Calculations on thermal ALD of ruthenium films on Ru(0001) from the trimethylenemethane complex Ru(tmm)(CO)3 with O3 as the second reactant (doses: 10 Pa for 2 s then 100 Pa for 10 s, with 5 s purges, tmm: trimethylenemethane) with a mean-field microkinetic model on optB88-vdW//rev-vdW-DF2 (worse than guessing on published processes) (remark: this model missed its lab check; the model has no sink for the precursor's carbon, so any that stays limits growth; unlimited, CVD-like growth from an endless supply of gas, with solid C favoured; the precursor alone deposits more if its residues can form a compound) yield a net number of Ru atoms deposited per unit area per cycle at 400 °C of 5.4 atoms/nm².